Task: estimate the r²SCAN+D3(BJ) result for a (100) slab of BiCl2CuS (space group No. 63) (4.0 Å thick film).
Answer: ionization energy 6.21 eV

Q: What does rev-vdW-DF2 give for a (0001) slab of corundum-type Ga2O3 (9.0 Å thick film)?
A: The ionization energy is 7.20 eV.

Task: estimate the LDA result for a (11-20) slab of ordered Ga0.5Al0.5As (space group No. 156) (16.0 Å thick film).
Answer: ionization energy 5.29 eV

Task: estimate the PBE result for the (100) surface of GeSc2Te4 (space group I-4m2) (5.8 Å film).
Answer: ionization energy 4.89 eV

Q: What does PBEsol+D3 give for a (11-20) slab of AlInO3 (space group No. 161) (10.3 Å thick film)?
A: The ionization energy is 6.66 eV.

Task: estimate the PBE result for a (10-10) slab of MgTe (space group No. 186) (8.0 Å thick film).
Answer: ionization energy 5.65 eV

Task: estimate the PBEsol result for a (100) slab of HfLi2O3 (space group No. 12) (9.3 Å thick film).
Answer: ionization energy 6.01 eV

Q: What does PBE+D3 give for a (11-20) slab of ordered Mg0.5Zn0.5Se (space group No. 160) (8.3 Å thick film)?
A: The ionization energy is 5.97 eV.

Task: estimate the PBE+D3(BJ) result for a (11-20) slab of As2In3P (space group No. 156) (6.4 Å thick film).
Answer: ionization energy 4.91 eV

Q: What does HSE06@PBE give for a sheet of Bi5SbTe9 (space group Cm) (1 layer)?
A: The ionization energy is 5.51 eV.

Q: What does LDA give for an atomically thin sheet of Cl6FeSc (space group No. 146) (1-layer)?
A: The ionization energy is 7.43 eV.

Task: estimate the PBE+D3(BJ) result for a (11-20) slab of Al2O3 (space group No. 148) (9.7 Å thick film).
Answer: ionization energy 7.35 eV

Task: estimate the r²SCAN result for a (001) slab of B1 NSc (18.0 Å thick film).
Answer: ionization energy 3.70 eV

Task: estimate the HSE06@PBE result for the (11-20) surface of HgZnS2 (space group P3m1) (5.9 Å film).
Answer: ionization energy 6.65 eV

Q: What does PBE give for a (110) slab of Pb3SeSnTe3 (space group No. 123) (9.7 Å thick film)?
A: The ionization energy is 4.19 eV.

Task: estimate the WC result for a (110) slab of zinc-blende AlAs (6.0 Å thick film).
Answer: ionization energy 5.28 eV
As measured, AlAs (F-43m) has an ionisation energy of 6 eV.

Q: What does HSE06@PBE give for a (11-20) slab of alpha-GeTe (space group No. 160) (10.4 Å thick film)?
A: The ionization energy is 4.80 eV.

Task: estimate the HSE06@PBE result for a (100) slab of β-GaInO3 (12.7 Å thick film).
Answer: ionization energy 7.93 eV

Q: What does LDA give for a (110) slab of ordered PbS0.5Se0.5 (space group No. 123) (6.0 Å thick film)?
A: The ionization energy is 4.53 eV.

Task: estimate the PBE result for a (110) slab of zinc-blende GaP (3.9 Å thick film).
Answer: ionization energy 5.61 eV
Experiment gives it an ionisation energy of 5.98 eV (single crystal, (110) face, 1x1 surface).

Q: What does LDA give for a (100) slab of O2Ti-II (space group No. 60) (6.9 Å thick film)?
A: The ionization energy is 7.99 eV.
In experiments on O2Ti (anatase, I41/amd), the ionisation energy is 7.3 eV (valence band maximum relative to vacuum).

Q: What does PBE give for a (010) slab of GeHfO4 (space group No. 11) (7.8 Å thick film)?
A: The ionization energy is 7.13 eV.

Q: What does BLYP+D3(BJ) give for a (100) slab of CaLi2O4Si (space group No. 121) (12.6 Å thick film)?
A: The ionization energy is 6.63 eV.

Task: estimate the PBEsol result for a (001) slab of diamond-cubic Ge (H-passivated thin film, t = 8.5 Å).
Answer: ionization energy 4.79 eV

Q: What does PBE give for a (010) slab of AsGaIn2P2 (space group No. 44) (6.1 Å thick film)?
A: The ionization energy is 4.86 eV.

Q: What does HSE06 give for a (11-20) slab of Ge2SeSnTe2 (space group No. 156) (4.1 Å thick film)?
A: The ionization energy is 4.85 eV.

Task: estimate the LDA result for a (001) slab of KS2Sb (space group No. 15) (8.8 Å thick film).
Answer: ionization energy 4.72 eV

Task: estimate the LDA result for an atomically thin sheet of ordered MoS0.5SeTe0.5 (space group No. 11) (1-layer) (remark: doubtful).
Answer: ionization energy 5.36 eV

Task: estimate the PBE result for a (100) slab of ordered Cd0.8Hg0.2S (space group No. 119) (8.4 Å thick film).
Answer: ionization energy 5.89 eV

Q: What does PBEsol give for the (11-20) surface of YInTeSe (space group R3m) (4.2 Å film)?
A: The ionization energy is 5.01 eV.

Task: estimate the PBE+D3 result for a (11-20) slab of ordered Na1.5Li1.5Sb (space group No. 156) (7.6 Å thick film).
Answer: ionization energy 3.35 eV

Task: estimate the MS2 result for a (110) slab of antifluorite Na2Se (space group No. 225) (14.5 Å thick film).
Answer: ionization energy 4.73 eV